Calculations on Mn$_{2}$Se$_{2}$S [R-3m, no. 166] with r²SCAN+rVV10 (remark: metallic, and in good metals electrons carry most of the heat) yield a Pugh ratio (K/G) of 2.00, a longitudinal sound velocity v$_{L}$ of 3.74 km/s, a transverse elastic wave velocity v$_{t}$ of 2.05 km/s, a Debye velocity of 2.28 km/s, a Debye temperature of 252 K and a minimum lattice thermal conductivity κ$_{min}$ of 0.60 W/(m·K). With r2SCAN, we obtain for Pd$_{8}$Mg$_{2}$Sb [C2/m, no. 12] a ⟨ε$_{2}$^inter⟩ (800–2500 nm) of 40. With r2SCAN, we obtain for RuLiF$_{4}$ [P2$_{1}$/c, no. 14] a mean Bader effective charge Q$_{B}$ of Li of 0.92 e, a mean Bader effective charge Q$_{B}$ of Ru of 1.82 e and a mean Bader effective charge Q$_{B}$ of F of -0.69 e. Calculations on RhCo$_{2}$ScC [P4/mmm, no. 123] with r2SCAN yield a number of 3d electrons per scandium atom in filled states of 1.8, a band center ε_3d − E$_{F}$ of occupied Sc states of -2.65 eV, a number of 3d electrons per cobalt atom in filled states of 7.7, a band center ε_3d − E$_{F}$ of occupied Co states of -2.28 eV, a number of 4d electrons per rhodium atom in filled states of 8.1 and a band center ε_4d − E$_{F}$ of occupied Rh states of -3.13 eV. Calculations on In2S3 [P21/m] with r2SCAN yield an energy separation between the two highest valence bands of 0.00 eV. With r²SCAN+rVV10, we obtain for C$_{16}$H$_{8}$Br$_{6}$IS$_{12}$ [P-1, no. 2] a mean Bader effective charge Q$_{B}$ of C of -0.22 e, a mean Bader effective charge Q$_{B}$ of H of 0.09 e, a mean Bader effective charge Q$_{B}$ of S of 0.28 e, a mean Bader effective charge Q$_{B}$ of I of 0.16 e and a mean Bader effective charge Q$_{B}$ of Br of -0.11 e. With r2SCAN, we obtain for Sn$_{7}$Zn$_{2}$Ca$_{3}$ [P2/m, no. 10] a Zn–Sn nearest-neighbor distance of 2.57 Å and a Ca–Sn nearest-neighbor distance of 3.31 Å. Calculations on BaGdCuSeS2 [Cmcm] with r²SCAN+rVV10 yield an a-axis electron effective mass of 0.41 mₑ, an electron effective mass along [001] of 1.0 mₑ and a m$_{e}$*[010] of 1.1 mₑ.